First-principles data

chalcopyrite-type ZnGeP$_{2}$, Ti substituting for Ge ($\mathrm{Ti_{Ge}}$), 1 out of 8 by MACE-MPA-0 (machine-learned potential) -> energy of substitution -0.53 eV
MgTi$_{3}$C in Pm-3m, No. 221, Cu substituting for Mg ($\mathrm{Cu_{Mg}}$), 1 out of 7 by r2SCAN+SOC (remark: doubtful: it includes the strain energy of another functional's geometry) -> energy of substitution -0.14 eV